Computed values

4H-SiC, F interstitial, 4H polytype, charge state -1 by DFT (r2SCAN) → q_Bader(Si) averaged over 3 atoms 1.9 Å from the defect center 2.75 e, q_Bader(C) averaged over 6 atoms 2.3 Å from the defect center -2.68 e, q_Bader(Si) averaged over 3 atoms 2.6 Å from the defect center 2.71 e, q_Bader(Si) averaged over 3 atoms 3.6 Å from the defect center 2.74 e, q_Bader(Si) averaged over 2 atoms 4.1 Å from the defect center 2.75 e
α-quartz SiO2 [P3221], F on O's site next to interstitial F, charge 0 by DFT (r2SCAN) → Bader charge of one Si atom 4.8 Å from the defect center 3.24 e, Bader charge of one Si atom 4.9 Å from the defect center 3.23 e
bare (100)-oriented silicon surface with asymmetric dimers in a primitive (2×2) pattern, Si atom (bonded to H and 3 C) of intact adsorbed SiHMe3, surface coverage 0.85 nm⁻² by r²SCAN on r²SCAN+rVV10 geometries → net Bader charge of the silicon atom in the ground state 2.73 e
Si2N2O [Cmc21], vacancy of O, charge -2 by DFT (r2SCAN) (remark: the vacancy's electrons may be shared out unevenly) → Bader charge of one Si atom 1.2 Å from the defect center 1.71 e, Bader charge of one Si atom 1.3 Å from the defect center 1.96 e, q_Bader(N) averaged over 2 atoms 2.5 Å from the defect center -2.30 e, Bader charge of one N atom 2.6 Å from the defect center -2.31 e, Bader charge of one N atom 2.7 Å from the defect center -2.25 e, q_Bader(N) averaged over 2 atoms 2.8 Å from the defect center -2.32 e
bare Ru(0001) slab, Si atom (in C4H10NSi; bonded to H and N, and to 3 Ru of the surface) of reacted SiH3(NEt2) (split into C4H10NSi (on Ru) and 3 × H (on Ru)), surface coverage 0.99 nm⁻² by r²SCAN on r²SCAN+rVV10 geometries (remark: other products may be lower) → net Bader charge of the silicon atom in the ground state 1.77 e, Si Bader charge (core-hole state, incl. hole charge) 0.83 e, adsorbate's uptake of Bader electrons in response to core ionisation (overstates the charge transfer) 1.52
bare CoSi₂(111) slab whose topmost trilayer is Si–Co–Si, surface Si atom (bonded to 3 Co and 2 Si, and to Cl of the adsorbate; level with the adsorbate-free surface's top heavy atom) beside reacted SiMeCl3 (split into CH3Cl2Si (on Co and Si) and Cl (on Co and Si)), surface coverage 0.91 nm⁻² by r²SCAN on r²SCAN+rVV10 geometries (remark: other products may be lower) → net Bader charge of the silicon atom in the ground state 0.79 e, Si Bader charge (core-hole state, incl. hole charge) -0.14 e
bare β-Si3N4(0001), surface Si atom (bonded to 3 N, and to N of the adsorbate; 0.2 Å below the adsorbate-free surface's top heavy atom) beside intact adsorbed HNMe2, coverage 0.67 per nm² by r²SCAN on r²SCAN+rVV10 geometries (remark: the surface is metastable, as it has a lower form) → net Bader charge of the silicon atom in the ground state 3.03 e, Si Bader charge (core-hole state, incl. hole charge) 2.92 e
bare W(110) slab, Si atom (in C3H9Si; bonded to 3 C, and to 3 W of the surface) of reacted SiMe3Cl (split into C3H9Si (on W) and Cl (on W)), surface coverage 0.88 nm⁻² by r²SCAN on r²SCAN+rVV10 geometries (remark: other products may be lower) → net Bader charge of the silicon atom in the ground state 1.76 e, Si Bader charge (core-hole state, incl. hole charge) 0.90 e, adsorbate's uptake of Bader electrons in response to core ionisation (overstates the charge transfer) 0.89
AlN(0001) with 0.75 F per top-layer Al atom, Si atom (in Cl3Si; bonded to 3 Cl, and to F of the surface) of reacted SiCl4 (split into Cl3Si (on F) and Cl (on Al)), surface coverage 1.00 nm⁻² by r²SCAN on r²SCAN+rVV10 geometries (remark: the slab has an unscreened polarization field; other products may be lower) → net Bader charge of the silicon atom in the ground state 2.99 e, Si Bader charge (core-hole state, incl. hole charge) 2.60 e, adsorbate's uptake of Bader electrons in response to core ionisation (overstates the charge transfer) 0.21
bare Rh(111) slab, Si atom (bonded to N and 3 C) of intact adsorbed SiMe3(NMe2), surface coverage 1.01 nm⁻² by r²SCAN on r²SCAN+rVV10 geometries (remark: the hole is probably overscreened in this small cell) → Si Bader charge (core-hole state, incl. hole charge) 2.02 e, adsorbate's uptake of Bader electrons in response to core ionisation (overstates the charge transfer) 0.42
clean NiSi(010) (Pnma setting, b the shortest axis), surface Si atom (bonded to 4 Ni and Si, and to F of the adsorbate; 0.1 Å above the adsorbate-free surface's top heavy atom) beside adsorbed atomic F, surface coverage 0.89 nm⁻² by r²SCAN on r²SCAN+rVV10 geometries (remark: the thin slab distorts; the surface is metastable, as it has a lower form) → net Bader charge of the silicon atom in the ground state 1.06 e, Si Bader charge (core-hole state, incl. hole charge) 0.41 e
MoSi₂ [I4/mmm], in the C11b form by DFT (r2SCAN) → Bader charge of Si (on the site beside 5 Si and 5 Mo) -0.05 e, Bader charge of Mo (on the site beside 10 Si) 0.10 e
an extra Si atom in amorphous Ta50Si20N30, relaxed from the largest voids, mean over sites by DFT (r2SCAN) (remark: a learned potential made the glass) → electrons lost by Si at the lowest-barrier hop's transition state (Bader analysis) -0.47 e, atomic volume of Si from Bader analysis, saddle point of the easiest hop 16.6 Å3, Si magnetic moment at the saddle point of the easiest hop 0.0 μB, nearest-neighbor distance of Si at the saddle point of the lowest-barrier hop 2.19 Å
RuSi [Pm-3m] by DFT (r2SCAN) → Bader charge of Si (on the site beside 8 Ru and 6 Si) 0.84 e, Bader charge of Ru (on the site beside 8 Si and 6 Ru) -0.84 e
bare Mo(110) slab, Si atom (in ClSi; bonded to Cl, and to 4 Mo of the surface) of reacted SiCl4 (split into ClSi (on Mo) and 3 × Cl (on Mo)), surface coverage 0.89 nm⁻² by r²SCAN on r²SCAN+rVV10 geometries (remark: other products may be lower) → net Bader charge of the silicon atom in the ground state 0.40 e, Si Bader charge (core-hole state, incl. hole charge) -0.19 e, adsorbate's uptake of Bader electrons in response to core ionisation (overstates the charge transfer) 1.37
clean TiN(100) surface, Si atom (bonded to 3 H and Si) of intact adsorbed Si2H6, surface coverage 0.86 nm⁻² by r²SCAN on r²SCAN+rVV10 geometries → net Bader charge of the silicon atom in the ground state 1.82 e, Si Bader charge (core-hole state, incl. hole charge) 0.73 e, adsorbate's uptake of Bader electrons in response to core ionisation (overstates the charge transfer) 0.66
clean RuAl(110) surface, Si atom (bonded to O and 3 C) of intact adsorbed SiMe3(OMe), surface coverage 1.00 nm⁻² by r²SCAN on r²SCAN+rVV10 geometries (remark: at best metastable, as a reacted form is lower) → net Bader charge of the silicon atom in the ground state 2.89 e
amorphous HfO2 with 6.7 OH per nm², Si atom (in Cl5Si2; bonded to 3 Cl and Si) of reacted Si2Cl6 (split into Cl5Si2 (on O) and Cl (with no bond to the surface)), coverage 0.84 per nm² by r²SCAN on r²SCAN+rVV10 geometries (remark: one small patch, and a learned potential made the glass; other products may be lower) → net Bader charge of the silicon atom in the ground state 2.01 e, Si Bader charge (core-hole state, incl. hole charge) 1.35 e, adsorbate's uptake of Bader electrons in response to core ionisation (overstates the charge transfer) 0.12
bare Co(0001) slab, Si atom (in C3H9Si; bonded to 3 C, and to 3 Co of the surface) of reacted SiHMe3 (split into C3H9Si (on Co) and H (on Co)), surface coverage 1.19 nm⁻² by r²SCAN on r²SCAN+rVV10 geometries (remark: other products may be lower) → net Bader charge of the silicon atom in the ground state 2.00 e, Si Bader charge (core-hole state, incl. hole charge) 1.10 e, adsorbate's uptake of Bader electrons in response to core ionisation (overstates the charge transfer) 0.84